First-principles data

r2SCAN+rVV10 with HSE06 band edges gives Nb on Hf's site in HfSnS3 (Pnma) an E(0/+) - E_VBM of 0.84 eV, an E_CBM - E(0/+) of 0.83 eV, an E(-/0) - E_VBM of 1.15 eV, an E_CBM - E(-/0) of 0.52 eV, an E(2-/-) - E_VBM of 1.53 eV and an E_CBM - E(2-/-) of 0.14 eV.